First-principles data

[HSE06 on r²SCAN geometries] interstitial magnesium impurity in amorphous hydrogenated silicon-rich nitride (SiN:H, 13% H), q = 0, average of the lowest-energy sites of the cells (remark: not checked against measurements; the glass is a bond-switching model): solution energy (against a free Mg atom) = -1.50 eV
[HSE06 (partly with r²SCAN force constants) + T-matrix and Boltzmann transport] 4H-SiC (P63mc), Al on Si's site, 4H polytype, hexagonal (h) Si site, charge -1, no free-carrier scattering, 1e20 defects/cm³, averaged over directions (remark: the same calculation in r2SCAN missed its lab check on dopants that give free carriers; the defect's scattering is probably a little low): lattice thermal conductivity at 300 K (free paths limited by boundaries to 20 nm) = 31.4 W/(m K), lattice thermal conductivity at 300 K (free paths limited by boundaries to 100 nm) = 87.6 W/(m K), lattice thermal conductivity at 300 K (free paths limited by boundaries to 1000 nm) = 216 W/(m K)